Rb(HF)F·H2O (space group Pc) | DD-r²SCANH with spin-orbit coupling | calculated energy band gap 11.27 eV
CsRbTe3 (space group Cmc21) | HSE | calculated energy band gap 1.04 eV
Mn5O8 (space group C2/m) | r²SCAN | calculated energy band gap 0.81 eV
Cu4Mg5S7 (space group P-3m1) | r²SCAN | calculated energy band gap 2.08 eV